Calculated properties

formula  system  functional  remark  result
Ga$_{2}$O$_{3}$ with an amorphous structure  O atom (bonded to 3 Ga; 2.77 Å from the defect) at an O vacancy (charge +2; the missing O was bonded to 3 Ga; nearest metals Ga at 2.0 Å, Ga at 2.2 Å, Ga at 2.6 Å, Ga at 3.1 Å and Ga at 3.4 Å)  HSE06 on r2SCAN geometries  such values missed their lab check; a learned potential made the glass  quadrupole coupling C_Q of ¹⁷O 6.81 MHz
indium zinc oxide (amorphous, 5 In per 1 Zn)  O atom (bonded to 3 In and 1 Zn at 2.05 to 2.34 Å), quenched sample no. 5, free of defects  r²SCAN  such values missed their lab check; a learned potential made the glass  quadrupole coupling C_Q of ¹⁷O 3.52 MHz; field-gradient asymmetry η 0.83
indium zinc oxide (amorphous, 1 In per 1 Zn)  O atom (bonded to 1 In and 2 Zn; 3.43 Å from the defect) at an O vacancy (charge +2; the missing O was bonded to 1 In and 3 Zn; nearest metals In at 1.9 Å, Zn at 2.2 Å, Zn at 2.6 Å, Zn at 3.0 Å and Zn at 3.3 Å)  HSE06 on r2SCAN geometries  such values missed their lab check; a learned potential made the glass; includes a lasting rearrangement of the glass  quadrupole coupling C_Q of ¹⁷O 3.94 MHz
amorphous In-Ga-Zn oxide (In:Ga:Zn = 1:4:1)  O atom (bonded to 3 Ga; 2.59 Å from the defect) at interstitial H (charge -1; as a hydroxyl; nearest metals Zn at 2.4 Å, Ga at 2.4 Å, Ga at 2.4 Å, Ga at 2.5 Å and Ga at 2.7 Å)  HSE06 on r2SCAN geometries  such values missed their lab check; a learned potential made the glass; metals trap two of the electrons, and in HSE06 such forms are almost never as stable as charge +1; includes a lasting rearrangement of the glass  quadrupole coupling C_Q of ¹⁷O 6.99 MHz
indium gallium oxide (amorphous, 1 In per 1 Ga)  O atom (bonded to 1 In and 2 Ga; 2.52 Å from the defect) at an O vacancy holding one H (charge +1; as H on metal; the missing O was bonded to 1 In and 2 Ga; nearest metals Ga at 1.6 Å, In at 2.2 Å, Ga at 2.8 Å, In at 3.4 Å and Ga at 3.6 Å)  LAK on r2SCAN geometries  such values missed their lab check; a learned potential made the glass; includes a lasting rearrangement of the glass  quadrupole coupling C_Q of ¹⁷O 5.86 MHz
In$_{2}$O$_{3}$ with an amorphous structure  O atom (bonded to 4 In; 3.01 Å from the defect) at an O vacancy (charge +2; the missing O was bonded to 4 In; nearest metals In at 2.4 Å, In at 2.4 Å, In at 2.4 Å, In at 2.5 Å and In at 3.1 Å)  HSE06 on r2SCAN geometries  such values missed their lab check; a learned potential made the glass  quadrupole coupling C_Q of ¹⁷O 0.62 MHz
indium zinc oxide (amorphous, 1 In per 3 Zn)  O atom (bonded to 1 In and 3 Zn at 1.96 to 2.14 Å), quenched sample no. 7, free of defects  HSE06 on r2SCAN geometries  such values missed their lab check; a learned potential made the glass  quadrupole coupling C_Q of ¹⁷O 1.89 MHz
indium gallium oxide (amorphous, 1 In per 5 Ga)  O atom (bonded to 2 In and 1 Ga; 3.18 Å from the defect) at an O vacancy holding one H (charge +1; as H on metal; the missing O was bonded to 1 In and 2 Ga; nearest metals Ga at 2.0 Å, In at 2.1 Å, Ga at 3.0 Å, Ga at 3.1 Å and Ga at 3.6 Å)  LAK on r2SCAN geometries  such values missed their lab check; a learned potential made the glass  quadrupole coupling C_Q of ¹⁷O -3.63 MHz
amorphous In-Zn oxide (In:Zn = 2:1)  O atom (bonded to 2 In and 1 Zn; 3.87 Å from the defect) at an O vacancy (charge +2; the missing O was bonded to 3 In and 1 Zn; nearest metals In at 2.0 Å, Zn at 2.4 Å, In at 2.5 Å, In at 2.6 Å and Zn at 3.2 Å)  LAK on r2SCAN geometries  such values missed their lab check; a learned potential made the glass  quadrupole coupling C_Q of ¹⁷O 4.51 MHz
a-In–Ga–Zn–O with cation ratio In:Ga:Zn = 1:3:6  O atom (bonded to 1 Ga and 3 Zn; 3.19 Å from the defect) at an O vacancy holding one H (charge +1; as H on metal; the missing O was bonded to 1 In, 1 Ga and 2 Zn; nearest metals Zn at 1.9 Å, Zn at 2.0 Å, Ga at 2.4 Å, In at 2.4 Å and Zn at 2.9 Å)  HSE06 on r2SCAN geometries  such values missed their lab check; a learned potential made the glass  quadrupole coupling C_Q of ¹⁷O -3.21 MHz
indium gallium oxide (amorphous, 2 In per 1 Ga)  O atom (bonded to 2 In and 1 Ga; 3.16 Å from the defect) at an O vacancy (charge +2; the missing O was bonded to 1 In and 2 Ga; nearest metals Ga at 2.6 Å, In at 2.7 Å, In at 2.9 Å, Ga at 2.9 Å and Ga at 3.5 Å)  HSE06 on r2SCAN geometries  such values missed their lab check; a learned potential made the glass; includes a lasting rearrangement of the glass  quadrupole coupling C_Q of ¹⁷O 5.88 MHz
amorphous In-Ga oxide (In:Ga = 3:1)  O atom (bonded to 1 In and 2 Ga; 2.35 Å from the defect) at an O vacancy holding two H (charge +2; as one H on metal and a hydroxyl; the missing O was bonded to 2 In and 2 Ga; nearest metals Ga at 1.8 Å, In at 2.4 Å, Ga at 2.4 Å, In at 2.4 Å and Ga at 3.4 Å)  r²SCAN  such values missed their lab check; a learned potential made the glass; the sign means little, as η is near 1  quadrupole coupling C_Q of ¹⁷O -5.87 MHz; field-gradient asymmetry η 0.95